Computed values

compound, symmetry, system, method, result
monoclinic TiAl5, Cm, -, r²SCAN+D3(BJ)+SOC, N(E) within ~0.2 eV of E_F 0.471 states/eV per atom
orthorhombic SrSnPbTe3, Imm2, -, r²SCAN, hole effective mass (harmonic mean over directions) 0.213 m0
tetragonal Na2ZnSiTe4, I-4, -, HSEsol, calculated E_gap 2.34 eV
cubic Laves phase LaIr2, -, -, r²SCAN, lowest ω_opt(Γ) (< 0 if imaginary) 58.61 cm^-1
trigonal SrSnWO6, P312, -, vdW-DF2, electron band mass 0.63 m0
tetragonal Gd2AsO2, I4/mmm, -, r²SCAN+SOC, N(E) within ~0.2 eV of E_F 0.165 states/eV per atom; maximum site-projected spin moment 6.728 Bohr magnetons; maximum absolute site-resolved orbital moment m_orb 0.003 Bohr magnetons
rhombohedral LuAgSSe, R-3m, biaxially strained by -1.5% in the (11-20) plane, r²SCAN, strain energy per atom 2.039 meV per atom; mean in-plane stress σ_∥ (positive = tensile) -0.980 GPa
rhombohedral LuAuSSe, R-3m, -, WC, hole effective mass (harmonic mean over directions) 0.899 m0